Simulation summary

According to r2SCAN+U, Al₅Be₄Cu₃O₁₆ (P1̄) has a mass density of 4.37 g cm⁻³ and an energy above the convex hull of competing phases of 48 meV/atom.
At the r²SCAN level, B₃₂CsLi₆Ti₁₂ (P6/mmm) shows a mass density of 3.53 g cm⁻³, an energy above the convex hull of competing phases of 36 meV/atom, a cohesive energy Ec of 6.00 eV per atom and a D(EF) of 0.09 per eV per atom.
At the r²SCAN level, Na15LiRh8F48 (P3) shows a mass density of 3.72 g cm⁻³, an energy above the convex hull of competing phases of 21 meV/atom and a cohesive energy Ec of 3.80 eV per atom.
According to r²SCAN, Ni₁₁O₁₀ (P3̄m1) has a mass density of 6.94 g cm⁻³, an energy above the convex hull of competing phases of 44 meV/atom and a cohesive energy Ec of 4.86 eV per atom.
At the r2SCAN+D4 level, 2H-Se₂Ta shows a mass density of 8.29 g cm⁻³, an energy above the convex hull of competing phases of -72 meV/atom and a D(EF) of 0.44 per eV per atom. Experimentally, it has a density of 8.66 g/cm³ (2H).
According to r2SCAN+rVV10, As₃NaSi₃ (P6₃/m) has a mass density of 2.89 g cm⁻³, an energy above the convex hull of competing phases of 36 meV/atom and a cohesive energy Ec of 3.76 eV per atom.
According to r2SCAN+rVV10, Ge₁₁Mg₄Se₂₄Sn (P2) has a mass density of 4.88 g cm⁻³, an energy above the convex hull of competing phases of 61 meV/atom and a cohesive energy Ec of 3.49 eV per atom.
According to r²SCAN, Co₃Ga₄Ge₂Ni₂ (Immm) has a mass density of 8.55 g cm⁻³, an energy above the convex hull of competing phases of 84 meV/atom, a cohesive energy Ec of 4.05 eV per atom and a D(EF) of 0.32 per eV per atom.
At the r²SCAN level, COZr₂ (Fd3̄m) shows a mass density of 6.91 g cm⁻³, an energy above the convex hull of competing phases of 23 meV/atom and a D(EF) of 0.23 per eV per atom.
According to r2SCAN+rVV10, NiS₆Ta₂ (Cc) has a mass density of 5.80 g cm⁻³, an energy above the convex hull of competing phases of 16 meV/atom, a cohesive energy Ec of 5.42 eV per atom and a D(EF) of 0.09 per eV per atom.
At the r²SCAN level, N₄Pd₂Ta₅ (P6₃/mmc) (non-spin-polarized) shows a mass density of 14.43 g cm⁻³, a cohesive energy Ec of 7.04 eV per atom and a D(EF) of 0.353 per eV per atom.
According to r2SCAN+U+rVV10, F₂₇Ti₇ (P1) has a mass density of 2.70 g cm⁻³.